DFT results

- AsCa<sub>4</sub>P<sub>3</sub>Pd<sub>4</sub> (#42): GGA-PBEsol average volume per atom 20 A^3/atom
- C<sub>2</sub>Ge<sub>5</sub>Sn<sub>3</sub> (#44): optPBE-vdW DOS within ~0.4 eV of E<sub>F</sub> 0.201 states/eV per atom
- Lu2GeSiO7 (Cm), neutral Cu interstitial, 33-atom cell, from the pure elements: r²SCAN E<sub>f</sub> 3.9 eV
- Li6FeCl8 (Fm-3m), Br substituting for Cl (6-fold site), 6.25% Br: r²SCAN degree of spin polarisation around E<sub>F</sub> -100 %, total magnetization of the cell 8 Bohr magnetons, largest on-site spin moment 3.602 Bohr magnetons
- Ag3Cu2Al3 (P3m1), (11-20) surface, 5.7 Å film: GGA-PBEsol (remark: doubtful) DOS within ~0.2 eV of E<sub>F</sub> 0.313 states/eV per atom
- AsHf<sub>6</sub>MnP (#174): MS-B86bl (remark: doubtful: it includes the strain energy of another functional's geometry) formation energy from the elements -0.6 eV per atom
- Co<sub>3</sub>CuRu(11-20) (#160), 5.1 Å film: GGA-PBEsol DOS within ~0.2 eV of E<sub>F</sub> 1.121 states/eV per atom, degree of spin polarisation around E<sub>F</sub> -31.78 %, largest on-site spin moment 1.871 Bohr magnetons
- AgAs<sub>3</sub>Sn<sub>2</sub>(010) (#9), 6.4 Å film: PET-OMat-S (machine-learned potential) specific surface energy 0.4 J/m2
- B<sub>4</sub>HfTa (#191): optB88-vdW (remark: doubtful) DOS within ~0.4 eV of E<sub>F</sub> 0.240 states/eV per atom
- PtSbAs (P213), (001) surface, 12.4 Å film: N12-SX CBM depth below vacuum 4.5 eV
- As<sub>2</sub>BRb<sub>3</sub>(110) (#15), 13.0 Å film: PBEsol+D3 ionisation energy 2.3 eV
- K<sub>6</sub>O<sub>2</sub>Se (#162): r2SCAN+D3(BJ)-ATM formation energy from the elements -1.2 eV per atom